At the DFT (r2SCAN) level, BaSmCuFeO5 (P4mm, No. 99) shows a density of 6.89 g/cm3 and an energy above the lowest-energy combination of other phases of -28 meV/atom.
At the DFT (r2SCAN) level, Heusler Pd2HfSn (Fm-3m) shows a density of 12.00 g/cm3, an energy above the lowest-energy combination of other phases of 59 meV/atom, a cohesive energy of the solid of 5.16 eV per atom and an electronic DOS g(EF) of 0.38 per eV per atom.
At the DFT (r2SCAN) level, Yb2RhCu3 (R-3m, No. 166) shows a density of 10.84 g/cm3, an energy above the lowest-energy combination of other phases of -42 meV/atom, a cohesive energy of the solid of 3.93 eV per atom and an electronic DOS g(EF) of 0.53 per eV per atom.
At the DFT (r2SCAN) level, SmNbO4 (P21/c, No. 14) shows a density of 6.57 g/cm3 and an energy above the lowest-energy combination of other phases of 48 meV/atom.
At the r2SCAN+rVV10 level, Tl2HgS2 (Pbam, No. 55) shows a density of 8.17 g/cm3, an energy above the lowest-energy combination of other phases of 27 meV/atom and a cohesive energy of the solid of 2.65 eV per atom.
At the r2SCAN+rVV10 level, CsBeH3 (Immm, No. 71) shows a density of 2.58 g/cm3 and a cohesive energy of the solid of 2.68 eV per atom.
According to DFT-PBEsol, ScTa2B4C (R-3m, No. 166) has a density of 9.87 g/cm3 and an electronic DOS g(EF) of 0.22 per eV per atom.
At the r2SCAN+rVV10 level, LiAlSn2As4 (I-4, No. 82) shows a density of 4.70 g/cm3, an energy above the lowest-energy combination of other phases of 0 meV/atom and a cohesive energy of the solid of 3.42 eV per atom.
According to DFT-PBEsol, LaSbSe (I4/mmm) has a density of 6.94 g/cm3 and an electronic DOS g(EF) of 0.11 per eV per atom.
At the DFT (r2SCAN) level, NaTl4ScO4 (I-4) shows a density of 7.45 g/cm3, an energy above the lowest-energy combination of other phases of 186 meV/atom and a cohesive energy of the solid of 3.94 eV per atom.
At the r2SCAN+rVV10 level, InAl3Se4 (R3m) shows a density of 4.07 g/cm3, an energy above the lowest-energy combination of other phases of 68 meV/atom and a cohesive energy of the solid of 3.85 eV per atom.
According to DFT-PBEsol, Cu3In2Al (P6/mmm, No. 191) has a density of 7.26 g/cm3 and an electronic DOS g(EF) of 0.34 per eV per atom.